Relaxed structures from a DFT study of Re at the Σ3 (111)[1-10] symmetric tilt grain boundary in bcc W

They can include metastable forms and reference structures, such as a clean host or a free molecule. Learned potentials proposed many of the starting structures, and made any amorphous part.

A slab (ReW120), relaxed in r2SCAN with the first 20 atoms held:
121
Lattice="8.9633 0 0 4.4816 7.7624 0 0 0 39.32" pbc="T T F"
W 2.237 1.299 18.134
W 6.719 1.299 18.134
W 4.478 5.181 18.134
W 8.96 5.181 18.134
W 4.478 2.593 18.867
W 8.96 2.593 18.867
W 6.719 6.474 18.867
W 11.2 6.474 18.867
W 4.478 0.006 20.116
W 8.959 0.006 20.116
W 6.719 3.887 20.116
W 11.2 3.887 20.116
W 4.478 2.593 21.348
W 8.96 2.593 21.348
W 6.719 6.474 21.348
W 11.2 6.474 21.348
W 2.237 1.299 22.105
W 6.719 1.299 22.105
W 4.478 5.181 22.105
W 8.96 5.181 22.105
W 6.719 3.879 6.488
W 11.201 3.879 6.488
W 8.96 7.76 6.488
W 13.442 7.76 6.488
W 2.238 1.293 7.21
W 6.719 1.293 7.21
W 4.478 5.174 7.21
W 8.96 5.174 7.21
W 4.478 2.587 7.911
W 8.96 2.587 7.911
W 6.719 6.468 7.911
W 11.201 6.468 7.911
W 4.478 0.001 8.975
W 8.96 0.001 8.975
W 6.719 3.882 8.975
W 11.201 3.882 8.975
W 2.237 1.295 9.851
W 6.719 1.295 9.851
W 4.478 5.176 9.851
W 8.96 5.176 9.851
W 4.478 2.591 10.794
W 8.96 2.591 10.794
W 6.719 6.472 10.794
W 11.201 6.472 10.794
W 4.478 0.004 11.71
W 8.96 0.004 11.71
W 6.719 3.885 11.71
W 11.201 3.885 11.71
W 2.237 1.296 12.637
W 6.719 1.296 12.637
W 4.478 5.178 12.637
W 8.96 5.178 12.637
W 4.478 2.591 13.528
W 8.96 2.591 13.528
W 6.719 6.472 13.528
W 11.201 6.472 13.528
W 4.478 0.004 14.459
W 8.96 0.003 14.459
W 6.719 3.884 14.459
W 11.201 3.884 14.459
W 2.237 1.298 15.364
W 6.719 1.298 15.364
W 4.478 5.179 15.364
W 8.96 5.179 15.363
W 4.478 2.592 16.259
W 8.96 2.592 16.259
W 6.719 6.473 16.259
W 11.2 6.473 16.259
W 4.478 0.005 17.217
W 8.96 0.005 17.218
W 6.719 3.886 17.217
W 11.201 3.886 17.217
W 4.479 0.005 23.011
W 8.96 0.005 23.004
W 6.719 3.885 23.012
W 11.202 3.885 23.012
W 4.479 2.591 23.969
W 8.961 2.592 23.97
W 6.72 6.472 23.97
W 11.202 6.472 23.97
W 2.239 1.296 24.855
W 6.721 1.296 24.855
W 4.48 5.178 24.855
W 8.961 5.178 24.853
W 4.48 0.005 25.765
W 8.962 0.002 25.763
W 2.242 3.882 25.766
W 6.718 3.881 25.766
W 4.481 2.589 26.689
W 8.962 2.601 26.685
W 6.731 6.464 26.686
W 11.194 6.465 26.686
W 2.24 1.296 27.598
W 6.722 1.296 27.598
W 4.481 5.176 27.599
W 8.963 5.178 27.593
W 4.482 0.006 28.531
W 8.963 0.002 28.469
W 2.243 3.881 28.532
W 6.72 3.881 28.532
W 4.482 2.589 29.45
W 8.963 2.599 29.445
W 6.731 6.466 29.445
W 11.196 6.466 29.445
W 2.232 1.289 30.357
W 6.732 1.289 30.357
W 4.482 5.185 30.357
W 8.964 5.176 30.356
W 0.001 0 31.203
W 4.482 0.024 31.374
W 2.263 3.868 31.376
W 6.702 3.868 31.376
W 4.482 2.587 32.115
W 8.964 2.61 32.133
W 6.743 6.457 32.133
W 11.185 6.457 32.133
W 2.216 1.278 32.917
W 6.749 1.278 32.918
W 4.483 5.2 32.917
W 8.964 5.175 32.878
Re 4.482 7.76 33.598
